Computed values

DFT-r2SCAN run on TiSn3S4Te4 in C2 finished: lattice constant a = 12.93 Å, lattice constant b = 7.799 Å, lattice constant c = 7.721 Å, density = 5.155 g/cm³, mean distance to the nearest neighbour = 2.630 Å, β of the conventional cell = 120.4 °
DFT-HSE06 run on ordered Hf0.25Zr0.25Ti1.5Mn in I4/mmm, no. 139, at 15 GPa finished: volume = 14 Å³/atom
SCAN+rVV10 run on YSeS in Cm, no. 8 (remark: doubtful: it includes the strain energy of another functional's geometry) finished: formation energy = -1.9 eV/atom
MACE-MPA-0 (machine-learned potential) run on AuNa5As2 in R-3m, no. 166 (remark: without LO-TO splitting) finished: highest zone-center phonon = 200 cm-1